GGA-PBEsol predicts that Al₂NdNi in Cmcm, no. 63 (+2% uniaxial deformation along [001]) (remark: doubtful: the cells may be in different spin or electronic states, so their differences needn't come from the stated change) has a mean transverse strain of -0.621 %.
r²SCAN gives TiMoTaC3 in P3m1 (-1% uniaxial strain along [0001]) a mean transverse strain of 0.263 %.
r²SCAN predicts that K2NiF4-type La₂NiO₄ (+3% uniaxial deformation along [001]) (remark: not the ground state) has a mean transverse strain of -0.951 %.
r²SCAN gives CGeSi₈ in R3m, no. 160 (-3% uniaxial deformation along [112̄0]) a mean transverse strain of 0.683 %.